DFT results

compound; symmetry; case; functional; remark; result
cubic perovskite SrNbO₃; -; -1% uniaxial strain along [110]; WC; doubtful; density of states within about 0.2 eV of the Fermi level 0.247 states/eV per atom
Cr₂Ni₆P₃; Pmmn; -; GGA-PBE; -; formation energy -0.43 eV/atom
Ti₂HfCN₂; P3m1; +2% biaxial strain in the (0001) plane, other dimensions held; WC; -; density of states within about 0.2 eV of the Fermi level 0.380 states/eV per atom
Li₂SnMoO₆; R3; -; GGA-PBE; -; static dielectric constant 39.1
YAl₇N₈; Cmmm; -; HSE06@PBE; -; computed band gap 4.56 eV
ordered Ta₀.₅Nb₀.₅C; P4/mmm; -; GGA-PBE; without LO-TO splitting; highest zone-center phonon 600 cm-1
Zr₃Mg; Pm3̄m; -; GGA-PBE; -; "density of states within about 0.2 eV of the Fermi level 1.111 states/eV per atom; mean Fermi velocity 2.200 10⁵ m/s; Drude plasma energy (mean over directions) 2.665 eV; resistivity times mean free path, ρλ (mean over directions) 18.83 10⁻¹⁶ Ω m²"
B₄AlSbAs₄; Cm; +3% shear strain between [010] and [001]; GGA-PBE; -; "mean distance to the nearest neighbour 2.139 Å; shortest distance from B to its first shell of neighbours 2.083 Å; longest distance from B to its first shell of neighbours 2.304 Å"